With ωB97X-D3(BJ), we obtain for gaseous Hf(OMe)4(CO)⁻ (doublet, anion of: carbonyltetramethoxohafnium) a q_Hirshfeld(Hf) of 0.70 e, a Hirshfeld charge of the least positive methoxo (OCH₃) ligand of -0.34 e, a highest Hirshfeld charge on a methoxy ligand of -0.32 e, a Hirshfeld charge on the CO ligand of -0.36 e, a spin population (Hirshfeld) of the hafnium atom of 0.20 and a minimum Hirshfeld spin on an individual OCH₃ fragment of 0.01. With PBE0-D3(BJ)//ωB97X-D3(BJ), we obtain for gaseous AsCl2(NHtBu) (name: (tert-butylamino)dichloroarsine) (remark: not checked against measurements; the ion is at best metastable) an adiabatic ionisation potential (AIP) of 8.47 eV. Calculations on Mn on Hf's site in monoclinic HfO2 [P21/c] (net spin 3 μB at charge 0 and 4 μB at charge -1) with DD-r2SCAN (remark: the host also self-traps holes; such values missed their lab check) yield a vertical emission energy for radiative hole capture at charge state -1 of 0.99 eV and an E_abs for hole photoemission to the valence band from q = 0 (vertical) of 3.63 eV. Calculations on gaseous W(tBu)Cl5 with PBE0-D3(BJ) yield a dipole moment of 3.52 D, a HOMO eigenvalue of -7.71 eV, a calculated E_LUMO − E_HOMO of 3.25 eV, a zero-point correction of 336.8 kJ/mol, a standard molar entropy at 298 K of 510 J/(mol K) and a calculated harmonic wavenumber of the strongest IR absorption band of 377 cm-1. Calculations on the gas-phase DEA reaction e⁻ + SbBr → Sb + Br⁻ with B2GP-PLYP-D3(BJ)//ωB97X-D3(BJ) (remark: not checked against measurements) yield a reaction threshold energy from thermochemistry at 0 K of -0.62 eV. Calculations on the coherent twin boundary on (111) in ZnTe [F-43m] (a rotation twin, under 2% compressive biaxial strain in the plane, repeated every 36 Å) with HSE06 on r2SCAN geometries (remark: not checked against measurements) yield a calculated reference band gap, defect-free bulk of 2.285 eV. Calculations on the dissociation of adsorbed RuO4 into adsorbed RuO3 and O on NH-precovered Ru(0001) (7.9 NH per nm²) (lateral cell area: 1.02 nm²) with rev-vdW-DF2 (remark: this method missed its lab check on clean surfaces' barriers; the layer rearranges into a higher form than its reference, and a lower one may exist; the clean surface's value is doubtful) yield a transition-state destabilization relative to the clean surface, both energies referenced to the gas (positive = less stable) of 1.09 eV. Calculations on Y on Si's site in 3C-SiC [F-43m] with DD-RSH-CAM (remark: this method missed its lab check) yield a most positive thermodynamically stable charge state of 1 e and a lowest stable charge state q of -1 e.